We ran LDA on ScBi3Se6(010) (P2_1/m) (6.0 Å slab) (remark: doubtful: it includes the strain energy of another functional's geometry) and found that its surface energy σ is 0.68 J m-2.
We ran PBEsol on NaH3ZnO3(100) (P4_2bc) (10.7 Å slab) and found that its surface energy σ is 0.50 J m-2.